DFT results

Calculations on RuMn3Te8 (#148) with r2SCAN yield an electronic density of states near the Fermi level (within about 0.4 eV) of 0.580 states/eV per atom, a spin polarization P close to the Fermi level of -7.63 % and a maximum local spin moment of 3.291 Bohr magnetons.